DFT results

crystal & case & method & remark & base-10 logarithm of the rate constant (s⁻¹) at 100 °C, with the adsorbed state as the initial state & base-10 logarithm of the rate constant (s⁻¹) at 200 °C, with the adsorbed state as the initial state & base-10 logarithm of the rate constant (s⁻¹) at 300 °C, with the adsorbed state as the initial state & base-10 logarithm of the rate constant (s⁻¹) at 400 °C, with the adsorbed state as the initial state \\
\hline
α-cristobalite SiO$_{2}$(101) with single silanols (one OH per surface Si) at 4.9 per nm² & reaction O-Co(C5H5)* + iPrOH → O-Co(OiPr)* + CpH (co-reactant's ligand exchange; following O-H* + CoCp2 → O-Co(C5H5)* + CpH; the grafted Co is bonded to one O and one OH of the surface), 1.63 nm² slab cell & transition-state theory on RPBE//r2SCAN+rVV10 & r2SCAN+rVV10 missed its lab check on barriers; a second program differs on some of this step's energies; the reference surface isn't in its lowest form; the reference surface relaxed to a lower form & -5.5 & -1.8 & 0.6 & 2.3 \\